Calculated properties

DFT-r2SCAN predicts that ordered Ta2.5Nb0.5Ir (P-4m2, no. 115) (remark: metallic, and in good metals electrons carry most of the heat) has a bulk/shear modulus ratio of 1.94, a vl of 5.05 km/s, a shear wave velocity of 2.79 km/s, an average acoustic velocity of 3.11 km/s, a Debye characteristic temperature of 361 K and a minimum phonon thermal conductivity of 0.90 W/m·K.